First-principles data

tetragonal AlZnCuPd [P4mm, No. 99], Ga_Zn center, 1 in 8
functional: HSE06
energy of substitution: 0.0 eV

monoclinic ordered Hf0.5Zr1.5S3 [C2/m, No. 12], Se_S center (site 2 of 2), 1 in 18
functional: r2SCAN+SOC
remark: doubtful: it includes the strain energy of another functional's geometry
energy of substitution: 0.4 eV

γ-MoC [P-6m2], Pt substituting for Mo, 1 in 18
functional: HSE06
energy of substitution: 3.2 eV

monoclinic FeRb3O3 [C2/m, No. 12], Ni_Fe center, 1 in 4
functional: vdW-DF-cx
remark: doubtful: it includes the strain energy of another functional's geometry
energy of substitution: 1.9 eV